formula	symmetry	case	method	remark	result
Y4GeO8	C2/m, No. 12	-	GGA-PBEsol	without LO-TO splitting	highest Γ-point phonon frequency 736 cm^-1
TiZrAs	I4/mmm, No. 139	pressure: 15 GPa	PBEsol+SOC	-	average DOS within approximately ±0.2 eV of the Fermi level 0.520 states/eV per atom
NiScLiSi	F-43m, No. 216	-	WC	-	mean atomic volume 13.0 Å3/atom
Al4Zn3Y	P4/mmm, No. 123	-	r2SCAN+SOC	-	formation enthalpy -0.27 eV atom⁻¹
Cu2BeSiS3Se	Cm	-	r²SCAN	-	formation enthalpy -0.66 eV atom⁻¹
TiCd2	P6/mmm	-	MS2	-	mean atomic volume 19.2 Å3/atom
BiZr2	I4/mmm, No. 139	-	HSE	-	computed electronic band gap 0.00 eV
WAlCN	P3m1, No. 156	-	r²SCAN	-	ρ_0λ within the basal plane 22.69 10⁻¹⁶ Ω m²; product of resistivity and electron mean free path along the c direction 28.33 10⁻¹⁶ Ω m²
Ba3SrAg4P2As2	Cm	-	r²SCAN	-	formation enthalpy -0.91 eV atom⁻¹
GeZr2S3Se3	P3m1, No. 156	biaxial ε_∥ = +1.5%, (10-10) plane	r2SCAN+rVV10	without LO-TO splitting	highest Γ-point phonon frequency 339 cm^-1
MgHfZnGa	Pmmm	-	r²SCAN	-	min. optical phonon freq. at Γ (imag. as negative) 118.4 cm^-1
SrSe2	C2/c, No. 15	-	r²SCAN	-	lattice parameter a 9.640 angstrom; lattice parameter b 4.757 angstrom; lattice constant c 8.845 angstrom; volumetric mass density 4.607 g/cm3; average nearest-neighbor distance 2.664 angstrom; cell angle beta (conventional cell) 119.2 deg
Pd5YGe	P4/mmm, No. 123	-	PET-OMAD-S (machine-learned potential)	-	mean atomic volume 16.4 Å3/atom
MgZn3Zr4Rh4	I4mm	-0.8% uniaxial strain along [001]	PET-OMat-S (machine-learned potential)	-	min. optical phonon freq. at Γ (imag. as negative) 67.40 cm^-1
AsSeCl	C2/m, No. 12	pressure: 3 GPa	optB88-vdW	-	mean atomic volume 23.0 Å3/atom
SiTe (silicon monotelluride)	Cmc21, No. 36	biaxial ε_∥ = -2%, (010) plane	rev-vdW-DF2	without LO-TO splitting	highest Γ-point phonon frequency 511 cm^-1
CuNbTiHf	P4mm, No. 99	-	WC	-	mean atomic volume 16.6 Å3/atom
CsBrCl2	R-3m	-	vdW-DF2	-	m_h* (harmonic average over directions) 2.287 m0; G_VRH 6.70 GPa; E_Hill 17.45 GPa; elastic tensor component C11 25.19 GPa; elastic tensor component C12 10.86 GPa
V2InLuO8	I-4m2, No. 119	-	r²SCAN	doubtful: the cell and its end members may not have kept one structure	E_mix (ref. LuVO4 and InVO4, both I41/amd) 6.383 meV/atom
Hf4RhZn	P4/mmm	-	r²SCAN	-	average DOS within approximately ±0.2 eV of the Fermi level 0.574 states/eV per atom; direction-averaged Drude plasma frequency 4.050 eV; free-carrier plasma energy in the ab plane 4.499 eV; ħω_p,c 2.953 eV; ρ_0λ averaged over transport directions 14.40 10⁻¹⁶ Ω m²; ρ_0λ within the basal plane 11.87 10⁻¹⁶ Ω m²
InZr2	I4/mmm, No. 139	-	GGA-PBEsol	-	mean atomic volume 21.9 Å3/atom
VInSe2	P-6m2, No. 187	+2.25% [0001]/[1-100] shear strain	r²SCAN	-	average DOS within approximately ±0.2 eV of the Fermi level 0.554 states/eV per atom; mean carrier speed at the Fermi energy 3.568 10⁵ m/s; strain-induced change in total energy 0.450 meV/atom; shear stress component 0.287 GPa
NbRh	P2/m	at 6 GPa	PET-OMat-S (machine-learned potential)	without LO-TO splitting	highest Γ-point phonon frequency 221 cm^-1
Na2HgBr3Cl	Cm	-	r2SCAN+SOC	-	mean atomic volume 29.9 Å3/atom